Simulation summary

PET-OMAD-S (machine-learned potential) gives GeSi₁₁ in #1 a mean atomic volume of 20 Å^3/atom.